[HSE06 ΔSCF on r2SCAN+rVV10 geometries] clean a-Al2O3 slab, Cl atom (bonded to Hf, and to Al of the surface; one of 2 alike) of intact adsorbed HfCl4, adsorption density 0.90 nm⁻² (remark: not checked against measurements; one small patch, and a learned potential made the glass; at best metastable, as a reacted form is lower): core-level Cl 2p3/2 binding-energy shift (relative to Cl bonded to Hf in gaseous HfCl4) = -0.73 eV
[r2SCAN ΔSCF on r2SCAN+rVV10 geometries] bare monoclinic ZrO2(-111), Cl atom (bonded to Hf, and to 2 Zr of the surface) of intact adsorbed HfCl4, coverage 0.75 per nm² (remark: not checked against measurements; partly dissociated, with a bond stretched by over 18%): core-level Cl 2p3/2 binding-energy shift (relative to Cl bonded to Hf in gaseous HfCl4) = -2.50 eV, initial-state part of the Cl 2p3/2 shift (relative to Cl bonded to Hf in gaseous HfCl4) = -1.02 eV, final-state (screening) part of the Cl 2p3/2 shift (relative to Cl bonded to Hf in gaseous HfCl4) = -1.48 eV
[RPBE ΔSCF on r2SCAN+rVV10 geometries] pristine copper (111) substrate, Cl atom (bonded to 3 Cu of the surface; one of 2 alike) of reacted CCl4 (split into CCl2 (on Cu) and 2 × Cl (on Cu)), adsorption density 1.14 nm⁻² (remark: not checked against measurements; other products may be lower): core-level Cl 2p3/2 binding-energy shift (relative to Cl bonded to C in gaseous CCl4, after adding the adsorbate-free surface's work function) = -3.78 eV
[PBEsol ΔSCF on r2SCAN+rVV10 geometries] α-cristobalite SiO2(101) slab with single (Q3) silanols at a coverage of 4.9 nm⁻², Cl atom (in CH3AlCl; bonded to Al; accepting an H bond from O) of the adsorbed product of the step O-H* + AlMe2Cl → O-AlMeCl* + CH4, adsorption density 0.61 nm⁻² (remark: not checked against measurements; the product may have lower forms): core-level Cl 2p3/2 binding-energy shift (relative to Cl bonded to Al in gaseous AlMe2Cl) = -0.49 eV
[HSE06 ΔSCF on r2SCAN+rVV10 geometries] amorphous InGaZnO4 with 6.9 OH per nm², Cl atom (bonded to Si; Cl-Si 2.14 Å; one of 2 alike) of intact adsorbed SiHCl3, coverage 0.86 per nm² (remark: not checked against measurements; one small patch, and a learned potential made the glass; the surface is metastable, as it has a lower form; at best metastable, as a reacted form is lower; a bond of the surface opens): core-level Cl 2p3/2 binding-energy shift (relative to Cl bonded to Si in gaseous SiHCl3) = -2.61 eV
[r2SCAN ΔSCF on r2SCAN+rVV10 geometries] pristine ruthenium (0001) substrate, Cl atom (in CH3Cl2Si; bonded to Si, and to Ru of the surface; one of 2 alike) of reacted SiMeCl3 (split into CH3Cl2Si (on Ru) and Cl (on Ru)), adsorption density 0.99 nm⁻² (remark: not checked against measurements; other products may be lower): core-level Cl 2p3/2 binding-energy shift (relative to Cl bonded to Si in gaseous SiMeCl3, after adding the adsorbate-free surface's work function) = -2.11 eV, initial-state part of the Cl 2p3/2 shift (relative to Cl bonded to Si in gaseous SiMeCl3, after adding the adsorbate-free surface's work function) = 0.81 eV, final-state (screening) part of the Cl 2p3/2 shift (relative to Cl bonded to Si in gaseous SiMeCl3, after adding the adsorbate-free surface's work function) = -2.92 eV
[PBEsol ΔSCF on r2SCAN+rVV10 geometries] AlN(0001) with 75% NH2 and 25% NH3 on the top-layer Al sites, Cl atom (in Cl5Si2; bonded to Si; one of 5 alike) of reacted Si2Cl6 (split into Cl5H2NSi2 (with NH2 from the slab, with no bond to the surface) and Cl (on Al)), adsorption density 1.00 nm⁻² (remark: not checked against measurements; the slab has an unscreened polarization field; other products may be lower): core-level Cl 2p3/2 binding-energy shift (relative to Cl bonded to Si in gaseous Si2Cl6) = -1.89 eV
[r2SCAN ΔSCF on r2SCAN+rVV10 geometries] bare (-111) surface of monoclinic HfO2, Cl atom (bonded to B) of intact adsorbed BCl3, adsorption density 0.76 nm⁻² (remark: not checked against measurements): core-level Cl 2p3/2 binding-energy shift (relative to Cl bonded to B in gaseous BCl3) = -2.58 eV, initial-state part of the Cl 2p3/2 shift (relative to Cl bonded to B in gaseous BCl3) = -1.40 eV, final-state (screening) part of the Cl 2p3/2 shift (relative to Cl bonded to B in gaseous BCl3) = -1.18 eV
[RPBE ΔSCF on r2SCAN+rVV10 geometries] bare NiSi(010), in the setting Pnma, whose b is the shortest axis, Cl atom (bonded to Zr, and to 2 Ni of the surface) of intact adsorbed ZrCl4, coverage 0.89 per nm² (remark: not checked against measurements; the thin slab distorts; the surface is metastable, as it has a lower form; a bond of the surface opens): core-level Cl 2p3/2 binding-energy shift (relative to Cl bonded to Zr in gaseous ZrCl4, after adding the adsorbate-free surface's work function) = -2.13 eV
[PBEsol ΔSCF on r2SCAN+rVV10 geometries] TiSi2(001) (Strukturbericht C54, clean surface), Cl atom (bonded to 2 Ti of the surface) of adsorbed atomic Cl, adsorption density 0.64 nm⁻² (remark: not checked against measurements; the thin slab distorts; the surface is metastable, as it has a lower form; includes a rearrangement of the slab; a bond of the surface opens): core-level Cl 2p3/2 binding-energy shift (relative to Cl bonded to H in gaseous HCl, after adding the adsorbate-free surface's work function) = -4.75 eV
[r2SCAN ΔSCF on r2SCAN+rVV10 geometries] pristine iridium (111) substrate, Cl atom (bonded to Mo) of intact adsorbed MoCl5, adsorption density 0.98 nm⁻² (remark: not checked against measurements; may be in another magnetic state; a charge-transfer final state, so the main line may lie higher): core-level Cl 2p3/2 binding-energy shift (relative to Cl bonded to H in gaseous HCl, after adding the adsorbate-free surface's work function) = -4.82 eV, final-state (screening) part of the Cl 2p3/2 shift (relative to Cl bonded to H in gaseous HCl, after adding the adsorbate-free surface's work function) = -4.40 eV
[r2SCAN ΔSCF on r2SCAN+rVV10 geometries] (001)-oriented anatase TiO2 after surface hydroxylation (4.7 × 10¹⁴ terminal OH groups/cm²), Cl atom (in Cl3Ti; bonded to Ti; one of 2 alike) of the adsorbed product of the step O-H* + TiCl4 → O-TiCl3* + HCl, adsorption density 0.78 nm⁻² (remark: not checked against measurements; the real surface's full reconstruction is left out; the product may have lower forms): core-level Cl 2p3/2 binding-energy shift (relative to Cl bonded to Ti in gaseous TiCl4) = -2.07 eV, initial-state part of the Cl 2p3/2 shift (relative to Cl bonded to Ti in gaseous TiCl4) = -0.92 eV, final-state (screening) part of the Cl 2p3/2 shift (relative to Cl bonded to Ti in gaseous TiCl4) = -1.15 eV
[PBEsol ΔSCF on r2SCAN+rVV10 geometries] 4H-SiC(0001), with one OH on each top Si atom, Cl atom (in Cl3Hf; bonded to Hf; one of 3 alike) of the adsorbed product of the step O-H* + HfCl4 → O-HfCl3* + HCl, coverage 1.02 per nm² (remark: not checked against measurements; an idealized termination; the product may have lower forms): core-level Cl 2p3/2 binding-energy shift (relative to Cl bonded to Hf in gaseous HfCl4) = -2.84 eV
[RPBE ΔSCF on r2SCAN+rVV10 geometries] pristine tungsten (110) substrate, Cl atom (bonded to Si, and to W of the surface) of intact adsorbed SiMe3Cl, adsorption density 0.88 nm⁻² (remark: not checked against measurements; at best metastable, as a reacted form is lower): core-level Cl 2p3/2 binding-energy shift (relative to Cl bonded to Si in gaseous SiMe3Cl, after adding the adsorbate-free surface's work function) = -0.63 eV
[PBEsol ΔSCF on r2SCAN+rVV10 geometries] bare RuAl(110), Cl atom (in ClIn; bonded to In, and to Ru of the surface) of reacted InCl3 (split into ClIn (on Ru) and 2 × Cl (on Al and Ru)), coverage 1.00 per nm² (remark: not checked against measurements; other products may be lower): core-level Cl 2p3/2 binding-energy shift (relative to Cl bonded to In in gaseous InCl3, after adding the adsorbate-free surface's work function) = -2.91 eV
[HSE06 ΔSCF on r2SCAN+rVV10 geometries] bare InP(110), Cl atom (bonded to Hf, and to In of the surface; one of 2 alike) of intact adsorbed HfCl4, coverage 0.68 per nm² (remark: not checked against measurements): core-level Cl 2p3/2 binding-energy shift (relative to Cl bonded to Hf in gaseous HfCl4) = -2.31 eV